Computed values

With r2SCAN+rVV10, we obtain for the (010) surface of SbO(AsO4) (P212121) (atoms: as cut) an E_vac − E_VBM (semilocal DFT) of 8.57 eV and a semi-local DFT electron affinity (EA) of 5.66 eV.
Calculations on AlCuS₂(010) (Pmc2₁) with r2SCAN+rVV10 yield an E_vac − E_VBM (semilocal DFT) of 5.15 eV and a semi-local DFT electron affinity (EA) of 3.01 eV.
With r2SCAN+rVV10, we obtain for defect chalcopyrite In₂Te₄Zn(100) an E_vac − E_VBM (semilocal DFT) of 5.73 eV and a semi-local DFT electron affinity (EA) of 4.28 eV.
With r2SCAN+rVV10, we obtain for the (110) surface of SrWS4 (I-42m) an E_vac − E_VBM (semilocal DFT) of 5.95 eV and a semi-local DFT electron affinity (EA) of 4.93 eV.
With r2SCAN+rVV10, we obtain for AtLuO(001) (P4/nmm) an E_vac − E_VBM (semilocal DFT) of 5.53 eV and a semi-local DFT electron affinity (EA) of 2.64 eV.
Calculations on F₃InSn(0001) (R-3) (against: Si) with r2SCAN+rVV10 yield an E_vac − E_VBM (semilocal DFT) of 5.12 eV and a semi-local DFT electron affinity (EA) of 2.87 eV.
With r2SCAN+rVV10, we obtain for I₃LiMg(0001) (P-31m) an E_vac − E_VBM (semilocal DFT) of 5.51 eV and a semi-local DFT electron affinity (EA) of 1.65 eV.
With r2SCAN+rVV10, we obtain for the (100) surface of Ba2ZnP2 (Ibam) an E_vac − E_VBM (semilocal DFT) of 2.69 eV and a semi-local DFT electron affinity (EA) of 1.84 eV.
Calculations on Ac₃KP₂Te₂(0001) (R-3m) with r2SCAN+rVV10 yield an E_vac − E_VBM (semilocal DFT) of 2.46 eV and a semi-local DFT electron affinity (EA) of 1.61 eV.
Calculations on the (0001) surface of Ca3Pb2Bi2O12 (R-3) with r²SCAN yield an E_vac − E_VBM (semilocal DFT) of 7.73 eV and a semi-local DFT electron affinity (EA) of 5.99 eV.
With r2SCAN+rVV10, we obtain for 2H-CuInO₂(10-10) (against: TiO2) an E_vac − E_VBM (semilocal DFT) of 5.18 eV and a semi-local DFT electron affinity (EA) of 4.50 eV.
Calculations on the (010) surface of AlSbO4 (Cmmm) with r2SCAN+rVV10 yield an E_vac − E_VBM (semilocal DFT) of 8.18 eV and a semi-local DFT electron affinity (EA) of 5.83 eV.